With r2SCAN+rVV10, we obtain for monoclinic C6H16Cl2GeN8 (C2/c, No. 15) a quadrupole coupling size (Cl) of 38.0 MHz and a highest NQR line (Cl) of 19.0 MHz.
Calculations on tetragonal CoPdSb (P4/nmm, No. 129) with DFT-r2SCAN yield a quadrupole coupling size (Pd) of 69.2 MHz, a highest NQR line (Pd) of 20.7 MHz, a field gradient Vzz (Sb) of -7.67 ×10²¹ V/m², a field gradient's asymmetry (Sb) of 0.00, a quadrupole coupling size (Sb) of 101 MHz and a highest NQR line (Sb) of 30.2 MHz.
With DFT-r2SCAN, we obtain for monoclinic MoCrSi4 (C2/m, No. 12) a quadrupole coupling size (Cr) of 12.4 MHz and a highest NQR line (Cr) of 6.55 MHz.
Calculations on orthorhombic Ba2ZnGa2 (Immm, No. 71) with DFT-r2SCAN yield a quadrupole coupling size (Zn) of 22.0 MHz, a highest NQR line (Zn) of 5.82 MHz, a field gradient Vzz (Ga) of 4.74 ×10²¹ V/m², a field gradient's asymmetry (Ga) of 0.25, a quadrupole coupling size (Ga) of 19.6 MHz and a highest NQR line (Ga) of 9.89 MHz.
With r2SCAN+U, we obtain for tetragonal K4LiNp3O12 (I4/mmm, No. 139) a quadrupole coupling size (Li) of 0.022 MHz and a highest NQR line (Li) of 0.011 MHz.
Calculations on monoclinic C13H8Br3CuN2O (Pc, No. 7) with r2SCAN+rVV10 yield a quadrupole coupling size (O) of 8.82 MHz and a highest NQR line (O) of 2.59 MHz.
Calculations on monoclinic ZrTi2NiPd3As4 (Pm, No. 6) with DFT-r2SCAN yield a quadrupole coupling size (Ni) of 14.7 MHz and a highest NQR line (Ni) of 7.39 MHz.
Calculations on Hf2ZrGa4 (I4/mmm) with DFT-r2SCAN yield a quadrupole coupling size (Zr) of 47.5 MHz, a highest NQR line (Zr) of 14.2 MHz, a field gradient Vzz (Ga) of -6.55 ×10²¹ V/m², a field gradient's asymmetry (Ga) of 0.70, a quadrupole coupling size (Ga) of 27.1 MHz and a highest NQR line (Ga) of 14.6 MHz.
Calculations on FrPaCl6 (R-3m) with r2SCAN+rVV10 yield a quadrupole coupling size (Cl) of 6.25 MHz and a highest NQR line (Cl) of 3.26 MHz.
With DFT-r2SCAN, we obtain for orthorhombic Mg8CuIn2 (Immm, No. 71) a quadrupole coupling size (In) of 65.3 MHz and a highest NQR line (In) of 10.8 MHz.
Calculations on tetragonal ScTaRu2 (P4/mmm, No. 123) with DFT-r2SCAN yield a quadrupole coupling size (Ta) of 334 MHz, a highest NQR line (Ta) of 71.6 MHz, a field gradient Vzz (Ru) of 1.57 ×10²¹ V/m², a field gradient's asymmetry (Ru) of 0.35, a quadrupole coupling size (Ru) of 17.5 MHz and a highest NQR line (Ru) of 5.12 MHz.
With DFT-r2SCAN, we obtain for Zr4AlAs (P4/mcc) a quadrupole coupling size (Al) of 4.52 MHz, a highest NQR line (Al) of 1.36 MHz, a field gradient Vzz (As) of 18.2 ×10²¹ V/m², a field gradient's asymmetry (As) of 0.00, a quadrupole coupling size (As) of 137 MHz and a highest NQR line (As) of 68.5 MHz.
With DFT-r2SCAN, we obtain for tetragonal Bi4TaO8Cl (P4/mmm, No. 123) a quadrupole coupling size (Cl) of 1.58 MHz and a highest NQR line (Cl) of 0.792 MHz.
Calculations on tetragonal ZrGa2Al (I-4m2, No. 119) with DFT-r2SCAN yield a quadrupole coupling size (Al) of 5.00 MHz and a highest NQR line (Al) of 1.50 MHz.
With DFT-r2SCAN, we obtain for rhombohedral Ni3Ga2S2 (R-3m, No. 166) a quadrupole coupling size (S) of 3.75 MHz and a highest NQR line (S) of 1.88 MHz.
With r2SCAN+U, we obtain for tetragonal NaCeO2 (I4_1/amd, No. 141) a quadrupole coupling size (O) of 1.12 MHz and a highest NQR line (O) of 0.309 MHz.
With r2SCAN+rVV10, we obtain for K2InCl3 (Pmmn) a quadrupole coupling size (In) of 163 MHz and a highest NQR line (In) of 27.2 MHz.
Calculations on orthorhombic ScZrCu6 (Pmm2, No. 25) with DFT-r2SCAN yield a quadrupole coupling size (Zr) of 17.8 MHz and a highest NQR line (Zr) of 5.23 MHz.
With DFT-r2SCAN, we obtain for hexagonal LaNbSi3 (P6_3/mmc, No. 194) a quadrupole coupling size (Nb) of 42.6 MHz, a highest NQR line (Nb) of 7.10 MHz, a field gradient Vzz (Si) of -1.48 ×10²¹ V/m² and a field gradient's asymmetry (Si) of 0.92.
With DFT-r2SCAN, we obtain for tetragonal Nb3Ru4Zn (P4/mmm, No. 123) a quadrupole coupling size (Zn) of 0.134 MHz and a highest NQR line (Zn) of 0.040 MHz.
Calculations on tetragonal ZrNbIn2 (P4/mmm, No. 123) with DFT-r2SCAN yield a quadrupole coupling size (Nb) of 42.9 MHz, a highest NQR line (Nb) of 7.14 MHz, a field gradient Vzz (In) of -14.2 ×10²¹ V/m², a field gradient's asymmetry (In) of 0.09, a quadrupole coupling size (In) of 265 MHz and a highest NQR line (In) of 44.2 MHz.
With DFT-r2SCAN, we obtain for hexagonal GeNb3O6 (P6_3/mcm, No. 193) a quadrupole coupling size (O) of 1.68 MHz and a highest NQR line (O) of 0.458 MHz.
With r2SCAN+rVV10, we obtain for triclinic C17H19ClN2O (P-1, No. 2) a quadrupole coupling size (Cl) of 68.9 MHz and a highest NQR line (Cl) of 34.5 MHz.
Calculations on monoclinic MoNiPt6 (C2/m, No. 12) with DFT-r2SCAN yield a quadrupole coupling size (Ni) of 25.1 MHz and a highest NQR line (Ni) of 13.0 MHz.